Simulation summary

Pb$_5$C$_3$Ge$_2$ (space group P3m1) / optB88-vdW / mean atomic volume 24.3 Å³ per atom
InWO3 (space group Pm-3m) / PBE+rVV10L (remark: doubtful) / density of electronic states g(E) within roughly 0.2 eV on either side of the Fermi level 0.242 states/eV per atom
HfTi3S8 (space group Cm) / GFN1-xTB (tight binding) (remark: doubtful: it relaxed to a cell whose proportions differ from the given one's by over 8%) / mean atomic volume 20.9 Å³ per atom
antifluorite Li2Te (space group Fm-3m), +0.75% uniaxial strain along [001] / PET-MAD-S 1.6 (machine-learned potential) / lowest zone-center optical phonon frequency (negative if imaginary) 245.7 cm-1
GaAl$_2$N$_3$ (space group I$\bar{4}$m2) / DFT-PBEsol / bulk elastic modulus 198 GPa
Ba2YTaS6 (space group Fm-3m), at 4 GPa / DFT-PBEsol / isotropic shear modulus μ (Hill approximation) 39.24 GPa / Young's modulus E in the Hill approximation 102.9 GPa / elastic stiffness c11 186.3 GPa / elastic stiffness c12 42.61 GPa / elastic stiffness c44 25.54 GPa
LiRhIn$_2$ (space group Fm$\bar{3}$m) / DFT-r2SCAN / density of electronic states g(E) within roughly 0.2 eV on either side of the Fermi level 0.353 states/eV per atom / mean Fermi velocity ⟨v$_F$⟩ 9.477 10⁵ m/s
hcp Ru / optB88-vdW (remark: without LO-TO splitting) / highest-frequency Γ mode without LO–TO splitting 252 cm-1
ordered CuGa$_{0.5}$Al$_{0.5}$O$_2$ (space group P$\bar{3}$m1), on the lattice of Cu2InAlO4 / DFT-PBE / elastic stiffness c33 330.9 GPa / elastic stiffness c44 39.49 GPa / Poisson's ratio from the Hill-averaged bulk and shear moduli 0.262 / polycrystalline longitudinal elastic wave velocity v$_l$ 5.791 km s⁻¹ / transverse wave speed c$_T$ in a polycrystalline solid 3.290 km s⁻¹ / Debye temperature Θ$_D$ from the average sound velocity 472.7 K
gamma-HMnO$_2$, at 4 GPa / DFT-HSE06 / calculated minimum vertical band gap 3.219 eV / largest local magnetic moment (spin contribution) 3.748 μ_B
Fe (space group Im$\bar{3}$m), +0.8% biaxial strain in the (001) plane / DFT-PBE / density of electronic states g(E) within roughly 0.2 eV on either side of the Fermi level 0.879 states/eV per atom / mean Fermi velocity ⟨v$_F$⟩ 4.426 10⁵ m/s / spin polarization near E$_F$ 45.72 % / largest local magnetic moment (spin contribution) 2.092 μ_B; vs expt.: unstrained Fe (bcc, Im-3m): ordered moment 2.2 μB (for Fe, 0 K, neutron diffraction)
HfSnO$_4$ (space group P$\bar{4}$m2), at 10 GPa / MACE-MPA-0 (machine-learned potential) / mean atomic volume 10.9 Å³ per atom